Simulation summary

| crystal | space group | system | theory | remark | result |
|---|---|---|---|---|---|
| RbSnIO6 | P6_322 | - | r²SCAN | - | root-mean-square displacement of Rb along one axis at 0 K 0.052 angstrom; root-mean-square displacement of Sn along one axis at 0 K 0.034 angstrom; root-mean-square displacement of I along one axis at 0 K 0.032 angstrom; root-mean-square displacement of O along one axis at 0 K 0.058 angstrom |
| Ba2Ca2BiPO | I4mm | - | HSE06 + spin-orbit coupling | - | undoped thermopower at room temperature with ∇T along a -7 uV/K; undoped thermopower at 600 K with ∇T along a 1 uV/K |
| Cs2Pb(NO3)2Cl2 | I41/amd | holes | HSE06 + spin-orbit coupling | - | maximum PF/τ at room temperature 6.9 ×10¹⁰ W/(m K² s); maximum PF/τ at 600 K 13 ×10¹⁰ W/(m K² s); maximum PF/τ at 900 K 19 ×10¹⁰ W/(m K² s) |
| Al5As3Se3 | Pmm2 | - | r²SCAN | - | root-mean-square displacement of Al along one axis at 0 K 0.052 angstrom; root-mean-square displacement of As along one axis at 0 K 0.041 angstrom; root-mean-square displacement of Se along one axis at 0 K 0.045 angstrom |
| AlCr3O6 | P-3m1 | - | r²SCAN | - | TCW -319 K |
| Y2O2(CN2) | P6_3/mmc | free holes | HSE06 + spin-orbit coupling | - | thermopower S with 1e+18 carriers/cm³ at 600 K 792 uV/K; thermopower S with 1e+19 carriers/cm³ at 600 K 594 uV/K; thermopower S with 1e+20 carriers/cm³ at 600 K 395 uV/K; thermopower S with 1e+21 carriers/cm³ at 600 K 199 uV/K |
| inverse perovskite Ca3SnO | - | oxygen antisite on the tin site (O_Sn) | HSE | further charges may be stable | (0/1+) defect level above the top of the valence band 0.30 eV; (0/1+) defect level below the bottom of the conduction band 0.07 eV |
| Cr(O2)F2 | C2/m | - | r2SCAN+rVV10 shifted to the HSE06 gap | - | calculated blueshift of the absorption onset from the bandgap 0.47 eV; photon energy at which the direct absorption coefficient reaches 10 μm⁻¹ 3.26 eV; direct absorption coefficient at 589 nm 0.00 per μm; η_max of an ideal 0.5 μm thick solar cell (direct transitions only) 3.4 % |